DFT results

Compound, Case, Method, Remark, "Common logarithm of the net per-site reaction rate in s⁻¹ at 150 °C, competition from other reactions ignored", "Common logarithm of the net per-site reaction rate in s⁻¹ at 250 °C, competition from other reactions ignored", "Common logarithm of the net per-site reaction rate in s⁻¹ at 350 °C, competition from other reactions ignored"
a-SiO2 (4.1 OH/nm²), "reaction Ru(tmm)(CO)3 → Ru(tmm)(CO)2* + CO (Ru(tmm)(CO)3 = tricarbonyl(trimethylenemethane)ruthenium) at a full inhibitor layer of pivalic acid (bound by tBuCOOH + OH* → C5H9O2* + H2O; 2.8 per nm²), 10 Pa gas pressure, 1.45 nm² cell", transition-state theory on rev-vdW-DF2//r2SCAN+rVV10, not checked against measurements; one patch of a glass that a learned potential made; the slab has a lower form; with estimated vibrations, -28.2, -23.1, -19.7